{"compound": "CaYPS", "space_group": "R3m", "method": "r²SCAN", "remark": "without LO-TO splitting", "maximum zone-center phonon frequency (no LO-TO splitting) [cm-1]": 303}